First-principles data

unsupported 6-cation-layer HfO$_2$ (010) slab cleaved from the monoclinic P21/c phase, NH$_3$ adsorbed on both faces, 1 per 26 Å² on each; one-shot HSE06 on r2SCAN+rVV10 orbitals and geometries (remark: not checked against measurements; sensitive to the arrangement of H); IE shift vs. bare film (from bulk E$_v$, avg. of both faces) -1.61 eV
amorphous InGaZnO_x (In/Ga/Zn molar ratio 1/3/6), Zn atom (bonded to 4 O; 2.55 Å from the defect) at interstitial H (charge -1; as H on metal; nearest metals Ga at 1.6 Å, Zn at 1.9 Å, Zn at 2.6 Å, Ga at 2.7 Å and Ga at 3.1 Å); DFT (r2SCAN) (remark: not checked against measurements; a learned potential made the glass; usually not the lowest form at this charge; without the cell's charged background, about 0.2 eV higher per unit of positive charge; with the core hole its sign may differ); initial-state ΔBE(Zn 1s) vs. the Zn mean in the defect-free film -0.13 eV; initial-state zinc 1s core-electron binding energy minus that of the same atom without the defect 0.09 eV
C monomer on Ti(0001); DFT (PBEsol) (remark: the same calculation in r2SCAN+rVV10 missed its lab check on barriers; the adatom is metastable, as it's lower once it enters or rearranges the surface; it may sink or react before it hops; the program warned about an electronic state); adatom migration barrier for hopping in the most favorable direction 0.607 eV
diamond cubic silicon, Ga–vacancy pair, charge 0, spin 1/2, about Cs symmetry, nucleus: Si with 3 Si at 2.37 to 2.44 Å, 3.73 Å from the atom with the most spin, mean of 2 alike; hybrid DFT (HSE06) (remark: the isotropic part lacks core polarization); ²⁹Si principal hyperfine coupling constant (smallest in magnitude) -53.1 MHz; median-magnitude eigenvalue of A(²⁹Si) -55.0 MHz; largest-magnitude principal value of the ²⁹Si hyperfine tensor -66.1 MHz
clean Mo(110) surface, C atom (bonded to H, 2 C and Ru, and to Mo of the surface; one of 2 alike) of intact adsorbed RuCp2, coverage 0.89 × 10¹⁴ cm⁻²; r2SCAN+rVV10 (remark: partly dissociated, with a bond stretched by over 18%); d(C–H) 1.08 Å; lower end of the C–C bond-length range 1.46 Å; maximum bond distance r$_{max}$(C–C) 1.51 Å; d(C–Ru) 2.40 Å; bond length between adsorbate C and surface Mo 2.39 Å; vertical position with respect to the top non-H surface atom prior to adsorption 2.5 Å
the gas-phase ligand exchange VOCl3 + Si2H6 → VH(O)Cl2 + SiH3SiH2Cl; PBE0-D3(BJ)//ωB97X-D3(BJ) (remark: not checked against measurements); 298 K activation enthalpy for the singlet channel measured from the separated-reactant asymptote 86.2 kJ/mol
H$_2$O$_2$ on an amorphous SiO$_2$ surface with an Si-CH$_3$ density of 4.1 nm⁻², molecular adsorption, coverage 0.69 nm⁻²; ωB97M-V//r2SCAN+rVV10 (remark: not checked against measurements; one small patch, and a learned potential made the glass; at best metastable, as a reacted form is lower in r2SCAN+rVV10); adsorption energy E$_{ads}$ (negative = exothermic) -0.54 eV
HfO$_2$ on Si(001) with a nitrided SiO$_2$ interfacial layer, Si atom (bonded to 1 O at 1.72 Å and 2 Si at 2.44 Å; 0.0 Å from the defect's centre; at the Si/SiO2 interface at the channel's upper face) at a Si dangling bond (backed by two Si and one O) (charge -1; at the Si/SiO2 interface at the channel's upper face) in a stack; r2SCAN ΔSCF on HSE06 geometries (remark: atoms' shifts narrowly missed their lab check; one small model of the interface; the frozen core made Si's shifts 12% too large in test molecules); Si 2p core-level shift relative to the mean binding energy inside defect-free Si -0.47 eV